Computed values

formula; space group; functional; mean bond length at the Au site for 12-fold coordination [Å]
Ca3AgAu2PSb2; Amm2; r2SCAN; 3.156